{"formula": "amorphous SiO2 with 4.1 OH per nm²", "case": "etch step (*O)SiF3 + PF5(g) → *OPF4 + SiF4(g) (PF5 breaking the last Si-O back bond; once the site has reacted with 2 HF), at the Si that starts bonded to F at 1.56, F at 1.57, F at 1.57 and O at 1.60 Å, whose 1.60 Å bond breaks, 1.45 nm² cell", "xc": "r2SCAN+rVV10", "remark": "one patch of a glass that a learned potential made; one site of one small amorphous model; the surface is metastable, as it has a lower form", "theoretical pre-reaction bandgap of the thin slab with surface states [eV]": 6.43, "theoretical energy gap Eg of the thin slab with its surface states at the transition state [eV]": 6.30, "theoretical thin-slab band gap including surface states after the reaction step and removal of any gaseous product [eV]": 6.35}